Calculated properties

## CHOH* fragmentation step giving CH* + OH* on an Mo(321) slab
harmonic transition-state theory on optB88-vdW//rev-vdW-DF2 results
remark: the same calculation in rev-vdW-DF2 missed its lab check on barriers
log10 of the forward rate constant in s⁻¹ (200 °C): 11.2
log10 of the forward rate constant in s⁻¹ (300 °C): 11.6
log10 of the forward rate constant in s⁻¹ (400 °C): 11.9
log10 of the backward rate constant in s⁻¹ (300 °C, per site at unit coverages): -9.8

## the reaction Me-amd* + O* → CH3NC(CH3)NCH2* + OH* on Ru(10-15), Me-amd: N,N'-dimethylacetamidinate
harmonic transition-state theory on r2SCAN+rVV10//rev-vdW-DF2 results
remark: the same calculation in rev-vdW-DF2 missed its lab check on barriers
log10 of the forward rate constant in s⁻¹ (200 °C, per site at unit coverages): -3.6
log10 of the forward rate constant in s⁻¹ (300 °C, per site at unit coverages): -0.9
log10 of the forward rate constant in s⁻¹ (400 °C, per site at unit coverages): 1.1
log10 of the backward rate constant in s⁻¹ (300 °C, per site at unit coverages): 0.8